gaseous NbI5, name: niobium pentaiodide
functional: binary-encounter-Bethe (BEB) theory on Hartree-Fock orbitals with an ωB97M-V threshold
remark: not checked against measurements; its ionization threshold is unsure; Hartree-Fock's electronic state may differ from DFT's
Maxwellian-averaged ionization rate coefficient at an electron temperature of 2 eV: 1.7e-15 m³/s
Maxwellian-averaged ionization rate coefficient at an electron temperature of 3 eV: 1.2e-14 m³/s
Maxwellian-averaged ionization rate coefficient at an electron temperature of 5 eV: 6.4e-14 m³/s
Maxwellian-averaged ionization rate coefficient at an electron temperature of 10 eV: 2.7e-13 m³/s

gaseous WCl5(NCO), name: pentachloro(isocyanato)tungsten
functional: binary-encounter-Bethe (BEB) theory on Hartree-Fock orbitals with an ωB97M-V threshold
remark: not checked against measurements; Hartree-Fock's electronic state may differ from DFT's
Maxwellian-averaged ionization rate coefficient at an electron temperature of 2 eV: 3e-16 m³/s
Maxwellian-averaged ionization rate coefficient at an electron temperature of 3 eV: 3.1e-15 m³/s
Maxwellian-averaged ionization rate coefficient at an electron temperature of 5 eV: 2.4e-14 m³/s
Maxwellian-averaged ionization rate coefficient at an electron temperature of 10 eV: 1.4e-13 m³/s

gaseous Rh(OH)3, name: trihydroxorhodium
functional: binary-encounter-Bethe (BEB) theory on Hartree-Fock orbitals with an ωB97M-V threshold
remark: not checked against measurements; Hartree-Fock's electronic state may differ from DFT's
Maxwellian-averaged ionization rate coefficient at an electron temperature of 2 eV: 1.5e-16 m³/s
Maxwellian-averaged ionization rate coefficient at an electron temperature of 3 eV: 1.3e-15 m³/s
Maxwellian-averaged ionization rate coefficient at an electron temperature of 5 eV: 9.4e-15 m³/s
Maxwellian-averaged ionization rate coefficient at an electron temperature of 10 eV: 5.5e-14 m³/s

gaseous Zn(dmae)2, name: bis(2-dimethylaminoethoxo)zinc
functional: binary-encounter-Bethe (BEB) theory on Hartree-Fock orbitals with an ωB97M-V threshold
remark: not checked against measurements
Maxwellian-averaged ionization rate coefficient at an electron temperature of 2 eV: 6.1e-16 m³/s
Maxwellian-averaged ionization rate coefficient at an electron temperature of 3 eV: 4.8e-15 m³/s
Maxwellian-averaged ionization rate coefficient at an electron temperature of 5 eV: 3.2e-14 m³/s
Maxwellian-averaged ionization rate coefficient at an electron temperature of 10 eV: 1.8e-13 m³/s

gaseous TiCp(OH), name: (cyclopentadienyl)(hydroxo)titanium
functional: binary-encounter-Bethe (BEB) theory on Hartree-Fock orbitals with an ωB97M-V threshold
remark: not checked against measurements; Hartree-Fock's electronic state may differ from DFT's
Maxwellian-averaged ionization rate coefficient at an electron temperature of 2 eV: 9.8e-16 m³/s
Maxwellian-averaged ionization rate coefficient at an electron temperature of 3 eV: 5.3e-15 m³/s
Maxwellian-averaged ionization rate coefficient at an electron temperature of 5 eV: 2.7e-14 m³/s
Maxwellian-averaged ionization rate coefficient at an electron temperature of 10 eV: 1.2e-13 m³/s

gaseous Mo(cod)(CO)2, name: dicarbonyl(1,5-cyclooctadiene)molybdenum
functional: binary-encounter-Bethe (BEB) theory on Hartree-Fock orbitals with an ωB97M-V threshold
remark: not checked against measurements; Hartree-Fock's electronic state may differ from DFT's
Maxwellian-averaged ionization rate coefficient at an electron temperature of 2 eV: 1.9e-15 m³/s
Maxwellian-averaged ionization rate coefficient at an electron temperature of 3 eV: 1e-14 m³/s
Maxwellian-averaged ionization rate coefficient at an electron temperature of 5 eV: 4.9e-14 m³/s
Maxwellian-averaged ionization rate coefficient at an electron temperature of 10 eV: 2.2e-13 m³/s

gaseous Al(allyl)Me2, name: (allyl)dimethylaluminium
functional: binary-encounter-Bethe (BEB) theory on Hartree-Fock orbitals with an ωB97M-V threshold
remark: not checked against measurements
Maxwellian-averaged ionization rate coefficient at an electron temperature of 2 eV: 5.2e-16 m³/s
Maxwellian-averaged ionization rate coefficient at an electron temperature of 3 eV: 3.8e-15 m³/s
Maxwellian-averaged ionization rate coefficient at an electron temperature of 5 eV: 2.3e-14 m³/s
Maxwellian-averaged ionization rate coefficient at an electron temperature of 10 eV: 1.2e-13 m³/s

gaseous Rh(NMe2)3, name: tris(dimethylamido)rhodium
functional: binary-encounter-Bethe (BEB) theory on Hartree-Fock orbitals with an ωB97M-V threshold
remark: not checked against measurements; Hartree-Fock's electronic state may differ from DFT's
Maxwellian-averaged ionization rate coefficient at an electron temperature of 2 eV: 1.3e-15 m³/s
Maxwellian-averaged ionization rate coefficient at an electron temperature of 3 eV: 7.6e-15 m³/s
Maxwellian-averaged ionization rate coefficient at an electron temperature of 5 eV: 4.1e-14 m³/s
Maxwellian-averaged ionization rate coefficient at an electron temperature of 10 eV: 2e-13 m³/s

gaseous PhEt, name: ethylbenzene
functional: binary-encounter-Bethe (BEB) theory on Hartree-Fock orbitals with an ωB97M-V threshold
remark: not checked against measurements
Maxwellian-averaged ionization rate coefficient at an electron temperature of 2 eV: 5.9e-16 m³/s
Maxwellian-averaged ionization rate coefficient at an electron temperature of 3 eV: 4.1e-15 m³/s
Maxwellian-averaged ionization rate coefficient at an electron temperature of 5 eV: 2.4e-14 m³/s
Maxwellian-averaged ionization rate coefficient at an electron temperature of 10 eV: 1.2e-13 m³/s

gaseous TaHCl2, name: dichlorohydridotantalum
functional: binary-encounter-Bethe (BEB) theory on Hartree-Fock orbitals with an ωB97M-V threshold
remark: not checked against measurements; Hartree-Fock's electronic state may differ from DFT's
Maxwellian-averaged ionization rate coefficient at an electron temperature of 2 eV: 3.5e-16 m³/s
Maxwellian-averaged ionization rate coefficient at an electron temperature of 3 eV: 2.6e-15 m³/s
Maxwellian-averaged ionization rate coefficient at an electron temperature of 5 eV: 1.7e-14 m³/s
Maxwellian-averaged ionization rate coefficient at an electron temperature of 10 eV: 8.3e-14 m³/s

gaseous Mg(CF3)Cl, name: chloro(trifluoromethyl)magnesium
functional: binary-encounter-Bethe (BEB) theory on Hartree-Fock orbitals with an ωB97M-V threshold
remark: not checked against measurements
Maxwellian-averaged ionization rate coefficient at an electron temperature of 2 eV: 1.1e-16 m³/s
Maxwellian-averaged ionization rate coefficient at an electron temperature of 3 eV: 1.2e-15 m³/s
Maxwellian-averaged ionization rate coefficient at an electron temperature of 5 eV: 9.1e-15 m³/s
Maxwellian-averaged ionization rate coefficient at an electron temperature of 10 eV: 5.4e-14 m³/s

gaseous FeCpH(CO)2, name: dicarbonyl(cyclopentadienyl)hydridoiron
functional: binary-encounter-Bethe (BEB) theory on Hartree-Fock orbitals with an ωB97M-V threshold
remark: not checked against measurements; Hartree-Fock's electronic state may differ from DFT's
Maxwellian-averaged ionization rate coefficient at an electron temperature of 2 eV: 9.2e-16 m³/s
Maxwellian-averaged ionization rate coefficient at an electron temperature of 3 eV: 5.2e-15 m³/s
Maxwellian-averaged ionization rate coefficient at an electron temperature of 5 eV: 2.7e-14 m³/s
Maxwellian-averaged ionization rate coefficient at an electron temperature of 10 eV: 1.3e-13 m³/s

gaseous SiHBr2, name: dibromosilyl radical
functional: binary-encounter-Bethe (BEB) theory on Hartree-Fock orbitals with an ωB97M-V threshold
remark: not checked against measurements
Maxwellian-averaged ionization rate coefficient at an electron temperature of 2 eV: 4e-16 m³/s
Maxwellian-averaged ionization rate coefficient at an electron temperature of 3 eV: 3.1e-15 m³/s
Maxwellian-averaged ionization rate coefficient at an electron temperature of 5 eV: 1.9e-14 m³/s
Maxwellian-averaged ionization rate coefficient at an electron temperature of 10 eV: 9.1e-14 m³/s

gaseous SnF(OH)2, name: fluorodihydroxotin
functional: binary-encounter-Bethe (BEB) theory on Hartree-Fock orbitals with an ωB97M-V threshold
remark: not checked against measurements
Maxwellian-averaged ionization rate coefficient at an electron temperature of 2 eV: 9.7e-17 m³/s
Maxwellian-averaged ionization rate coefficient at an electron temperature of 3 eV: 8.7e-16 m³/s
Maxwellian-averaged ionization rate coefficient at an electron temperature of 5 eV: 6.6e-15 m³/s
Maxwellian-averaged ionization rate coefficient at an electron temperature of 10 eV: 4.1e-14 m³/s

gaseous Hthd, name: 2,2,6,6-tetramethyl-3,5-heptanedione (enol)
functional: binary-encounter-Bethe (BEB) theory on Hartree-Fock orbitals with an ωB97M-V threshold
remark: not checked against measurements
Maxwellian-averaged ionization rate coefficient at an electron temperature of 2 eV: 4.4e-16 m³/s
Maxwellian-averaged ionization rate coefficient at an electron temperature of 3 eV: 3.8e-15 m³/s
Maxwellian-averaged ionization rate coefficient at an electron temperature of 5 eV: 2.8e-14 m³/s
Maxwellian-averaged ionization rate coefficient at an electron temperature of 10 eV: 1.7e-13 m³/s

gaseous ReF5, name: rhenium pentafluoride
functional: binary-encounter-Bethe (BEB) theory on Hartree-Fock orbitals with an ωB97M-V threshold
remark: not checked against measurements; Hartree-Fock's electronic state may differ from DFT's
Maxwellian-averaged ionization rate coefficient at an electron temperature of 2 eV: 3.9e-17 m³/s
Maxwellian-averaged ionization rate coefficient at an electron temperature of 3 eV: 4e-16 m³/s
Maxwellian-averaged ionization rate coefficient at an electron temperature of 5 eV: 3.8e-15 m³/s
Maxwellian-averaged ionization rate coefficient at an electron temperature of 10 eV: 3.1e-14 m³/s

gaseous Ir(chd), name: (1,3-cyclohexadiene)iridium
functional: binary-encounter-Bethe (BEB) theory on Hartree-Fock orbitals with an ωB97M-V threshold
remark: not checked against measurements; Hartree-Fock's electronic state may differ from DFT's
Maxwellian-averaged ionization rate coefficient at an electron temperature of 2 eV: 1.7e-15 m³/s
Maxwellian-averaged ionization rate coefficient at an electron temperature of 3 eV: 8.1e-15 m³/s
Maxwellian-averaged ionization rate coefficient at an electron temperature of 5 eV: 3.8e-14 m³/s
Maxwellian-averaged ionization rate coefficient at an electron temperature of 10 eV: 1.6e-13 m³/s

gaseous Hf(OMe), name: methoxohafnium
functional: binary-encounter-Bethe (BEB) theory on Hartree-Fock orbitals with an ωB97M-V threshold
remark: not checked against measurements; its ionization threshold is unsure; Hartree-Fock's electronic state may differ from DFT's
Maxwellian-averaged ionization rate coefficient at an electron temperature of 2 eV: 2.5e-15 m³/s
Maxwellian-averaged ionization rate coefficient at an electron temperature of 3 eV: 1e-14 m³/s
Maxwellian-averaged ionization rate coefficient at an electron temperature of 5 eV: 3.5e-14 m³/s
Maxwellian-averaged ionization rate coefficient at an electron temperature of 10 eV: 1.1e-13 m³/s

gaseous WF4Cl, name: chlorotetrafluorotungsten
functional: binary-encounter-Bethe (BEB) theory on Hartree-Fock orbitals with an ωB97M-V threshold
remark: not checked against measurements; Hartree-Fock's electronic state may differ from DFT's
Maxwellian-averaged ionization rate coefficient at an electron temperature of 2 eV: 7.7e-17 m³/s
Maxwellian-averaged ionization rate coefficient at an electron temperature of 3 eV: 7.2e-16 m³/s
Maxwellian-averaged ionization rate coefficient at an electron temperature of 5 eV: 6.2e-15 m³/s
Maxwellian-averaged ionization rate coefficient at an electron temperature of 10 eV: 4.4e-14 m³/s

gaseous Zr(NMe2)(OH)3, name: (dimethylamido)trihydroxozirconium
functional: binary-encounter-Bethe (BEB) theory on Hartree-Fock orbitals with an ωB97M-V threshold
remark: not checked against measurements; Hartree-Fock's electronic state may differ from DFT's
Maxwellian-averaged ionization rate coefficient at an electron temperature of 2 eV: 4.9e-16 m³/s
Maxwellian-averaged ionization rate coefficient at an electron temperature of 3 eV: 3.3e-15 m³/s
Maxwellian-averaged ionization rate coefficient at an electron temperature of 5 eV: 2e-14 m³/s
Maxwellian-averaged ionization rate coefficient at an electron temperature of 10 eV: 1.1e-13 m³/s

gaseous CH2FCH2F, name: 1,2-difluoroethane
functional: binary-encounter-Bethe (BEB) theory on Hartree-Fock orbitals with an ωB97M-V threshold
remark: not checked against measurements
Maxwellian-averaged ionization rate coefficient at an electron temperature of 2 eV: 2.9e-17 m³/s
Maxwellian-averaged ionization rate coefficient at an electron temperature of 3 eV: 3.9e-16 m³/s
Maxwellian-averaged ionization rate coefficient at an electron temperature of 5 eV: 3.9e-15 m³/s
Maxwellian-averaged ionization rate coefficient at an electron temperature of 10 eV: 2.9e-14 m³/s

gaseous OsH2, name: osmium dihydride
functional: binary-encounter-Bethe (BEB) theory on Hartree-Fock orbitals with an ωB97M-V threshold
remark: not checked against measurements; Hartree-Fock's electronic state may differ from DFT's
Maxwellian-averaged ionization rate coefficient at an electron temperature of 2 eV: 3.9e-16 m³/s
Maxwellian-averaged ionization rate coefficient at an electron temperature of 3 eV: 2.7e-15 m³/s
Maxwellian-averaged ionization rate coefficient at an electron temperature of 5 eV: 1.5e-14 m³/s
Maxwellian-averaged ionization rate coefficient at an electron temperature of 10 eV: 6.5e-14 m³/s

gaseous Co(SiH3)(CO)4, name: tetracarbonyl(silyl)cobalt
functional: binary-encounter-Bethe (BEB) theory on Hartree-Fock orbitals with an ωB97M-V threshold
remark: not checked against measurements; its ionization threshold is unsure; Hartree-Fock's electronic state may differ from DFT's
Maxwellian-averaged ionization rate coefficient at an electron temperature of 2 eV: 3.3e-16 m³/s
Maxwellian-averaged ionization rate coefficient at an electron temperature of 3 eV: 2.4e-15 m³/s
Maxwellian-averaged ionization rate coefficient at an electron temperature of 5 eV: 1.5e-14 m³/s
Maxwellian-averaged ionization rate coefficient at an electron temperature of 10 eV: 8.8e-14 m³/s

gaseous BH(PH3), name: hydrido(phosphine)boron
functional: binary-encounter-Bethe (BEB) theory on Hartree-Fock orbitals with an ωB97M-V threshold
remark: not checked against measurements
Maxwellian-averaged ionization rate coefficient at an electron temperature of 2 eV: 7.4e-16 m³/s
Maxwellian-averaged ionization rate coefficient at an electron temperature of 3 eV: 3.7e-15 m³/s
Maxwellian-averaged ionization rate coefficient at an electron temperature of 5 eV: 1.7e-14 m³/s
Maxwellian-averaged ionization rate coefficient at an electron temperature of 10 eV: 6.6e-14 m³/s